Crystal	Symmetry	Theory	Magnetic moment [μB per atom]
MnCo$_3$Ga$_4$	P4/mmm	r²SCAN	0.27
Th2S3-type Ti$_2$O$_3$	-	r²SCAN	0.00
Li$_2$ZnSiTe$_4$	I-4	r2SCAN+rVV10	0.00
BeTe	F-43m	r²SCAN	0.00